Calculations on Mg3Cd5O8 [Pm, monoclinic] with WC (remark: doubtful: it includes the strain energy of another functional's geometry) yield a formation energy from the elements of -1.58 eV/atom. With MACE-MPA-0 (machine-learned potential), we obtain for Sr2TiZrO6 [P4mm, tetragonal] a formation energy from the elements of -3.32 eV/atom. With DFT (PBEsol), we obtain for Rb2CaSnIBr5 [Pmmm] a formation energy from the elements of -1.62 eV/atom. With PBE+U, we obtain for Li3Ni2VO6 [C2/m, monoclinic] a formation energy from the elements of -1.94 eV/atom.